monoclinic titanium vanadium carbide Ti₅VC₃ (001) [C2/m] / r2SCAN / work function φ 4.54 eV